DFT results

According to GGA-PBEsol, N2 O1 Zr2 [Pnma, orthorhombic] has a lattice constant a of 8.473 Å, a lattice constant b of 3.108 Å, a lattice constant c of 8.405 Å, a density of 6.795 g/cm³, a mean distance to the nearest neighbour of 2.211 Å and a shortest distance between two atoms of 2.168 Å.

According to GGA-PBE, Hf4 O12 Sn1 Zr1 [I222, orthorhombic] (remark: doubtful: it includes the strain energy of another functional's geometry) has an energy of mixing from ZrHf2O6 and SnHf2O6 in the C222 structure of -0.096 meV/atom.

At the HSE06@PBE level, a neutral tellurium vacancy (site 2 of 2) in Ge3 S1 Te2 [Cm, monoclinic] (24-atom simulation cell) shows a calculated widest gap near the Fermi level of 0.639 eV and a calculated gap between filled and empty levels of 0.639 eV.

At the WC level, the (10-10) surface of 4H-SiC [P63mc] (8.1 Å film, hydrogen-capped) shows an electron affinity of 2.34 eV.

According to GGA-PBEsol, the (11$\bar{2}$0) facet of Cd1 S1 Se1 Zn1 [R3m, rhombohedral] (6.1 Å thick film) has an ionization potential of 5.79 eV.

According to PBE+D3(BJ), Nb substituting for Cr in CrO3 [Ama2] (1 in 8) has a lattice constant a of 5.842 Å, a lattice constant b of 8.624 Å, a lattice constant c of 4.713 Å, a mean distance from the doped site to its 4 nearest neighbours of 1.869 Å and a change in volume per atom of 0.806 %.

According to LDA, the (110) facet of fluorite CdF$_2$ (11.2 Å thick film) has an electron affinity of 4.78 eV. In experiments on CdF2 (fluorite, Fm-3m), the electron affinity is 4 eV (single crystal, photoemission yield).

At the rVV10 level, C2 Ta1 V1 [R$\bar{3}$m, rhombohedral] shows a density of states within about 0.4 eV of the Fermi level of 0.435 states/eV per atom.